At the DFT-r2SCAN level, B1 Nb3 Si1 (Cmcm) shows a cell volume per atom of 14.9 A^3/atom.
According to r²SCAN+rVV10, Ge1 La6 S4 (Cmcm) has a partial DOS of La 5d states at E_F per eV and La atom of 0.90, a partial DOS of La 4f states at E_F per eV and La atom of 0.15, a partial DOS of Ge 4s states at E_F per eV and Ge atom of 0.006, a partial DOS of Ge 4p states at E_F per eV and Ge atom of 0.14 and a partial DOS of S 3p states at E_F per eV and S atom of 0.064.
According to DFT-r2SCAN, N1 Ti2 Zr1 (Cmmm) has an elastic tensor component C44 of 55.8 GPa, an elastic tensor component C55 of 107 GPa and an elastic tensor component C66 of 104 GPa.
According to r²SCAN+rVV10 shifted to the HSE06 gap, ordered Ba0.5Ca0.5Se (P4/nmm) has a long-wavelength limit of the optical refractive index n_∞ of 2.23, an ion-clamped dielectric constant of 4.96, a n(589 nm) of 2.35, a Δn (long-wavelength limit) of 0.009, a birefringence Δn at 589 nm of 0.013 and a photon energy hν at the 1 per micron onset of direct absorption of 2.95 eV.
At the r²SCAN+U level, Am6 O12 Pu1 (R-3) shows a Pu-site μ_spin magnitude (incl. SOC) of 3.32 μB, an Am-site μ_spin magnitude (incl. SOC) of 4.95 μB and a total spin moment M_spin with spin–orbit coupling (SOC) of 29.17 μB per formula unit.
At the DFT-r2SCAN level, Cd2 Ir1 Na3 O6 (C2/m) shows a plasma energy of 0.48 eV, an rms Fermi velocity ⟨v_F²⟩^(1/2) of 1.59 ×10⁵ m/s, a ρλ of 372 ×10⁻¹⁶ Ω m², a minimum plasma frequency of 0.02 eV, a largest principal value of ω_p of 0.75 eV and a resistivity × MFP along the best axis of 163 ×10⁻¹⁶ Ω m².
According to DFT-r2SCAN, Ag2 Au8 In3 (C2/m) has an imaginary part of the dielectric constant due to interband transitions at 3 eV of 6.8 and an imaginary part of the dielectric constant due to interband transitions at 5 eV of 4.3.
At the DFT-r2SCAN level, CaRh2Cu4 (I4/mmm) shows a bare Drude plasma energy of 4.59 eV, a minimum Drude plasma frequency over polarization directions of 4.41 eV, a lowest plasmon excitation energy of 9.71 eV, a plasmonic FOM (−Re ε/Im ε) at 633 nm of 0.33, a solar absorptance of an opaque sample of 38 % and a visible transmittance T_vis at a film thickness of 10 nm of 27 %.
At the DFT-r2SCAN level, Al8 Cr1 Zn2 (C2/m) shows a cell volume per atom of 15.4 A^3/atom.
According to DFT-r2SCAN, Ge1 Sc6 Sn2 (P-62m) has a plasma energy of 1.61 eV, an rms Fermi velocity ⟨v_F²⟩^(1/2) of 2.40 ×10⁵ m/s, a ρλ of 50.0 ×10⁻¹⁶ Ω m², a minimum plasma frequency of 1.07 eV, a largest principal value of ω_p of 2.35 eV and a resistivity × MFP along the best axis of 23.4 ×10⁻¹⁶ Ω m².
At the r²SCAN+U shifted to the HSE06 gap level, Cr1 K2 Mn2 O6 (C2) shows a refractive index approximately perpendicular to (001) at a wavelength of 589 nm of 1.91, a principal refractive index at 589 nm (8° from a) of 2.16 and a refractive index along the b axis at 589 nm of 2.26.
At the r²SCAN+rVV10 level, Cs1 K1 Pt1 Se2 (Imm2) shows an E_form of -1.05 eV/atom.
According to DFT-r2SCAN, TiPdPt2 (P4/mmm) has a ρλ along the worst axis of 39.1 ×10⁻¹⁶ Ω m².
According to DFT-HSE06, α-Y2TiO5 has a calculated band gap E_g of 5.19 eV.
At the DFT-r2SCAN level, C3 Ga1 Zr4 (P63/mmc) shows a CIELAB lightness L* of 74, a colour parameter a* of -1, a colour coordinate b* of 4 and a metric chroma C*_ab of 4.
At the DFT-r2SCAN level, Ru1 Sb1 Tc1 Ti1 (F-43m) shows a cell volume per atom of 15.4 A^3/atom.
At the r²SCAN+rVV10 level, Cl6 Cs1 Sn2 Tl1 (C2/c) shows a first-neighbor distance r(Sn–Cl) of 2.50 Å, a first-neighbor distance r(Tl–Cl) of 3.12 Å and a first-neighbor distance r(Cs–Cl) of 3.42 Å.
According to DFT-r2SCAN, Al4 Ba1 Eu1 O8 (P-31m) has a cell volume per atom of 13.6 A^3/atom.
At the r²SCAN+U level, Cu1 Eu1 F1 Se1 (P4/nmm) shows a mean Eu spin magnetic moment including the spin polarization it induces of 6.99 μB.
According to r²SCAN+rVV10, Ag3 Cl6 Lu1 (R-3) has an effective mass of electrons of 0.37 mₑ.
According to r²SCAN+rVV10, C16H12N2S2 (P21/m) has an electric field gradient V_zz at N of -10.2 ×10²¹ V/m², an EFG asymmetry parameter η at the N site of 0.27, a N quadrupolar coupling magnitude of 5.03 MHz, a frequency of the uppermost N NQR line of 4.11 MHz, an electric field gradient V_zz at S of -22.0 ×10²¹ V/m² and an EFG asymmetry parameter η at the S site of 0.85.
At the r²SCAN+rVV10 level, Cs2HgOH (P21/m) shows an imaginary part of the dielectric constant due to interband transitions at 3 eV of 0.58 and an imaginary part of the dielectric constant due to interband transitions at 5 eV of 3.0.
At the r²SCAN+U level, CuNi2Fe3(PO4)6 (R3) shows a cell volume per atom of 11.8 A^3/atom.
According to DFT-r2SCAN, Co1 Ga1 Ru1 Y2 (Imm2) has an elastic tensor component C44 of 21.6 GPa, an elastic tensor component C55 of 48.2 GPa and an elastic tensor component C66 of 31.8 GPa.